First-principles data

Compound; Case; Functional; Remark; Result
gaseous GeCl3(NHtBu); name: (tert-butylamino)trichlorogermane; PBE0-D3(BJ)//ωB97X-D3(BJ); not checked against measurements; "vertical ionization energy 9.22 eV; adiabatic electron affinity 1.41 eV; anion vertical detachment energy 3.07 eV"
gaseous PbF4; name: lead tetrafluoride; CCSD(T)//ωB97X-D3(BJ); not checked against measurements; "vertical ionization energy 14.97 eV; adiabatic ionization energy 13.77 eV; vertical electron affinity 3.17 eV; adiabatic electron affinity 3.85 eV; anion vertical detachment energy 4.67 eV"